Calculated properties

[PBE] MgCd2HgS4 [Amm2]: lowest optical phonon at the zone centre (negative if imaginary) = 29.64 cm⁻¹